Simulation summary

* Mg3In (No. 194): r2SCAN meta-GGA shear modulus 13.8 GPa, E 37.6 GPa, Poisson's ratio 0.36, density 3.51 g/cm^3, bulk modulus −V(∂P/∂V) 44.2 GPa, A_U 0.53